Calculated properties

With r²SCAN, we obtain for Sc5CSe4 (I4/m) an electrons per atom (filled shells, Sc 3d) of 1.9, a band centre from the Fermi level (filled shells, Sc 3d) of -3.22 eV, an electrons per atom (filled shells, C 2p) of 3.5, a band centre from the Fermi level (filled shells, C 2p) of -2.78 eV, an electrons per atom (filled shells, Se 4p) of 4.8 and a band centre from the Fermi level (filled shells, Se 4p) of -4.87 eV.

Calculations on monoclinic ZrScBa2S6 (P2_1/c) with r2SCAN+rVV10 yield a field gradient Vzz (Ba) of 3.92 ×10²¹ V/m², a field gradient's asymmetry (Ba) of 0.54, a quadrupole coupling size (Ba) of 22.3 MHz, a highest NQR line (Ba) of 11.7 MHz, a field gradient Vzz (Sc) of -0.08 ×10²¹ V/m² and a field gradient's asymmetry (Sc) of 0.58.

Calculations on monoclinic HgNaKBr4 (P2_1/m) with r2SCAN+rVV10 yield a mean Bader basin volume (K) of 22.2 Å³, a mean Bader basin volume (Na) of 10.6 Å³, a mean Bader basin volume (Hg) of 24.7 Å³ and a mean Bader basin volume (Br) of 41.2 Å³.

With r2SCAN+rVV10, we obtain for C10H6Cu2N4 (C2/c) an electrons per atom (filled shells, Cu 3d) of 9.6, a band centre from the valence band top (filled shells, Cu 3d) of -1.17 eV, an electrons per atom (filled shells, C 2p) of 2.6, a band centre from the valence band top (filled shells, C 2p) of -5.44 eV, an electrons per atom (filled shells, N 2p) of 3.5 and a band centre from the valence band top (filled shells, N 2p) of -5.00 eV.

Calculations on cubic Mn6Mg4RbO15 (Im-3m) with r2SCAN+U yield a field gradient Vzz (Rb) of 0.00 ×10²¹ V/m², a field gradient Vzz (Mg) of 1.00 ×10²¹ V/m², a field gradient's asymmetry (Mg) of 0.00, a quadrupole coupling size (Mg) of 4.82 MHz, a highest NQR line (Mg) of 1.44 MHz and a field gradient Vzz (Mn) of 1.95 ×10²¹ V/m².

With HSE06, we obtain for ZnNiTiO4 (P4122) a sizes of the largest moments within atomic spheres (Ni) of 1.70 μB.

Calculations on SrZn2In2 (I4/mmm) with r²SCAN yield a resistivity times mean free path along worst axis of 14.3 ×10⁻¹⁶ Ω m².

Calculations on RbGeBr3 (R3m) with r2SCAN+rVV10 yield a bulk modulus of 14 GPa.

Calculations on tetragonal FeNi4S4 (I-42m) with r²SCAN yield a field gradient Vzz (Fe) of 0.50 ×10²¹ V/m², a field gradient's asymmetry (Fe) of 0.00, a field gradient Vzz (S) of 2.07 ×10²¹ V/m², a field gradient's asymmetry (S) of 0.10, a quadrupole coupling size (S) of 3.47 MHz and a highest NQR line (S) of 1.74 MHz.

Calculations on tetragonal Au7MgBa2 (P-4m2) with r²SCAN yield a plasma frequency of 4.29 eV, a rms Fermi velocity of 6.41 ×10⁵ m/s, a resistivity times mean free path of 18.6 ×10⁻¹⁶ Ω m², a lowest plasma frequency of 4.15 eV, a highest plasma frequency of 4.36 eV and a resistivity times mean free path along best axis of 18.6 ×10⁻¹⁶ Ω m².

Calculations on orthorhombic Ca3SrGe2 (Pmc2_1) with r²SCAN yield a calculated least direct gap of 0.70 eV.

Calculations on Rb2Tl2SnBr6 (C2/m) with r2SCAN+rVV10 yield a field gradient Vzz (Rb) of 1.94 ×10²¹ V/m², a field gradient's asymmetry (Rb) of 0.99, a quadrupole coupling size (Rb) of 6.26 MHz, a highest NQR line (Rb) of 3.61 MHz, a field gradient Vzz (Tl) of 2.07 ×10²¹ V/m² and a field gradient's asymmetry (Tl) of 0.10.

With HSE06, we obtain for tetragonal TlCs2SbO4 (I-4) a calculated band gap of 3.6 eV.

Calculations on tetragonal Ni9Sb2As (P4/mmm) with r²SCAN yield a magnetisation of 0.075 T and a spin polarisation at Fermi level of 18 %.

Calculations on Sr3Ag2 (R-3) with r²SCAN yield a formation energy of -0.2 eV/atom.

Calculations on orthorhombic CdCuCsF6 (Imma) with r²SCAN yield a volume of 16 Å³/atom.